First-principles data

Q: What does HISS give for an O vacancy with added S near the interface of amorphous Al2O3 on amorphous InGaZnO4 (0.7 Å into the amorphous InGaZnO4 from interface 2) (remark: one site in one model; a lower structure may be missing; a nearby site is lower; a lower state of another sort isn't counted; includes a wider rearrangement of the stack; not checked against measurements)?
A: The binding energy with respect to atomic S (positive = exothermic binding), q = +2 → +2 is 1.60 eV.